Computed values

cyclo[CCCH(O)CHCH](ads) on Ir(211)
functional: rev-vdW-DF2
minimum adsorbate–surface O–Ir distance: 1.97 Å
minimum adsorbate–surface C–Ir distance: 2.01 Å
O–C bond length in the adsorbate: 1.40 Å
largest C-H bond length inside the adsorbate: 1.11 Å
d_max(C-C) within the adsorbate: 1.55 Å